| formula | symmetry | system | functional | remark | result |
|---|---|---|---|---|---|
| clean amorphous InGaZnO4 after addition of HCl at 7.7 nm⁻² | - | recoil ejection of GaCl from the surface, kick along the outward normal to the group GaCl as a whole with ligands that it shared with its neighbours, which has 3 Ga-O, 1 Ga-Cl and 1 Cl-Zn bonds to the surface and whose Ga lies 4.11 Å below the highest atom, 1.16 nm² cell at 0 K, one trajectory after a recoil of 12.54 eV, the departing fragment being the kicked atoms with any ligands that hung on them, less any that have broken away | r2SCAN molecular dynamics | may be off, as the trajectory didn't conserve energy well; a learned potential made the glass | kinetic energy of the departing fragment along the surface normal at t = 11.8 fs 10.53 eV; kinetic energy of the departing fragment along the surface normal at t = 23.8 fs 8.41 eV; kinetic energy of the departing fragment along the surface normal at t = 37.3 fs 6.85 eV; kinetic energy of the departing fragment along the surface normal at t = 50.8 fs 5.46 eV; kinetic energy of the departing fragment along the surface normal at t = 68.8 fs 4.25 eV; kinetic energy of the departing fragment along the surface normal at t = 87.68 fs 2.90 eV |
| the reaction SiCl4* → SiCl3* + Cl* on Si-terminated tetragonal WSi2(112) precovered with 4.8 Cl per nm² | - | 1.24 nm² cell | harmonic transition-state theory on r2SCAN+rVV10//rev-vdW-DF2 | the same calculation in rev-vdW-DF2 missed its lab check on clean surfaces' barriers; the surface itself rearranges; the layer rearranges into a higher form than its reference, and a lower one may exist; the barrier may be too high, as the path starts above the reactants' lowest state | log10 k_b (s⁻¹ per site, unit coverages) at 300 °C -5.0 |
| Mo(N(CH3)2)4 on an Mo(110) slab with 14.3 Al per nm² preadsorbed | - | 1.75 nm² surface supercell | optB88-vdW//rev-vdW-DF2 | the same calculation in rev-vdW-DF2 missed its lab check on clean surfaces | adsorption energy E_ads (negative = bound) -1.14 eV |
| OH-terminated amorphous HfO2 (6.7 OH nm⁻²) | - | surface Hf atom (bonded to 6 O, and to Cl of the adsorbate; 3.1 Å below the adsorbate-free surface's top heavy atom) beside the adsorbed product of the step O-H* + O-HfCl3* → (O)2HfCl2* + HCl (earlier: HfCl4 binds at O-H and loses Cl as HCl), coverage = 0.84/nm2 | PBEsol ΔSCF on r2SCAN+rVV10 geometries | its lab check passed, but had no case like this; one small patch, and a learned potential made the glass; its calibration, in a metal, may not carry over; the product may have lower forms; less sure for a transition metal in a compound | Hf 4f7/2 binding energy (referenced to the vacuum level of the adsorbate-free surface, calibrated to one measured line) 20.57 eV |
| (01-12) surface of InF3 | - | ligand transfer F* + SiHCl(CH3)2 → H* + SiFCl(CH3)2, which hands H to a top In atom (originally bonded to 6 F), surface unit cell of 1.17 nm² | ωB97M-V//r2SCAN+rVV10 | not checked against measurements; other bonds change too | energy change of reaction, separated reactants to products after desorption -0.15 eV; energy of reaction from the isolated reactants to the adsorbed products, without desorption -1.05 eV; product desorption energy 0.90 eV |
| Co replacing Ti at the (101) twin boundary of C54-type TiSi2 | - | coverage of 2.49 solute atoms per nm², with c the longest axis and a the shortest | LAK + Landauer transport | the same calculation in r2SCAN missed its lab check on pure metals' clean boundaries; may not be converged | change in specific resistance relative to the clean grain boundary 1.56 fΩ m²; specific resistance 2.53 fΩ m²; 1 − T̄ (T̄ = mean electron transmission probability) 62.1 %; Landauer conductance per unit area 0.2454 ×10¹⁵ S/m² |
| MnCl2 in its bulk form | R-3m | etch reaction MnCl2(s) + CH3CN(g) → MnCl2(CH3CN)(g) | rev-vdW-DF2//r2SCAN+rVV10 | only r2SCAN+rVV10 has a lab check's verdict | energy of the overall reaction per atom removed 1.10 eV |
| the reaction Ru(PhEt)(chd)* → Ru(chd)* + PhEt* on Ru(10-15) precovered with 5.9 NH per nm² | - | 1.69 nm² cell, PhEt: ethylbenzene, chd: 1,3-cyclohexadiene | harmonic transition-state theory on optB88-vdW//rev-vdW-DF2 | the same calculation in rev-vdW-DF2 missed its lab check on clean surfaces' barriers; the layer rearranges into a higher form than its reference, and a lower one may exist; the search may have missed a lower arrangement of the layer; may be too fast, as any rise to the separated fragments isn't counted | log10 of the reactive uptake coefficient at 300 °C, excluding site blocking by the layer 0.0 |
| otherwise clean InP(111)A-2×2 | - | reaction Cl* + H* → HCl(g) (recombinative desorption) at two bonded surface atoms (In-Cl and P-H), 1.80 nm² cell | transition-state theory on ωB97M-V//r2SCAN+rVV10 | r2SCAN+rVV10 missed its lab check on barriers; the products lie above the transition state | common logarithm of the reaction rate constant over the barrier (s⁻¹) at T = 400 °C 2.6; common logarithm of the reaction rate constant over the barrier (s⁻¹) at T = 550 °C 4.5; common logarithm of the reaction rate constant over the barrier (s⁻¹) at T = 700 °C 5.8 |
| sapphire (Al2O3) | - | Rh on the Al site (RhAl), charge +2, spin 1, about C1 symmetry, nucleus: O with 3 Al at 1.89 to 2.06 Å and 1 Rh at 1.90 Å, 1.9 Å from the atom with the most spin | DD-PBE0 on HSE06 geometries | - | isotropic ¹⁷O HFCC -9.46 MHz; uniaxial hyperfine constant b of the oxygen-17 nucleus (A∥ = a + 2b) -15.3 MHz; C_Q(¹⁷O) -4.84 MHz; Voronoi atomic spin population ρ 0.164 electrons |
| a 3-atom Pt cluster on bare RuO2(110) | - | lowest flat-lying form | DFT-PBEsol | the slab's magnetism may be an artefact | shortest Pt-Pt bond length in the cluster 2.48 Å; shortest adsorbate–O(surface) distance 1.98 Å; Bader net charge on the supported cluster (positive = electron-deficient) 0.47 e; Hirshfeld net spin population N↑ − N↓ of the cluster 0.4 μ_B; adhesion energy of the cluster to the support, without cluster relaxation energy (positive = attractive) 5.86 eV |
| the reaction CH3NH* → CH3* + NH* on Si-terminated HfSi(210) (axes b < c < a) | - | - | harmonic transition-state theory on rev-vdW-DF2 | this method missed its lab check on barriers | log10 k_f(200 °C) in s⁻¹ 0.9; log10 k_f(300 °C) in s⁻¹ 3.1; log10 k_f(400 °C) in s⁻¹ 4.7; log10 k_b (s⁻¹ per site, unit coverages) at 300 °C -4.4 |